Calculated properties

- gaseous Fe(CO)3(NH3), name: amminetricarbonyliron: ωB97M-V//ωB97X-D3(BJ) (remark: a ground state's spin is unsure) cation relaxation energy (E$_{relaxed}$ − E$_{neutral}$ geometry) -0.76 eV
- gaseous Rh(hfac)(CO), name: carbonyl(hexafluoroacetylacetonato)rhodium: ωB97M-V//ωB97X-D3(BJ) cation relaxation energy (E$_{relaxed}$ − E$_{neutral}$ geometry) -0.24 eV, ΔE for anion relaxation from the neutral equilibrium structure -0.44 eV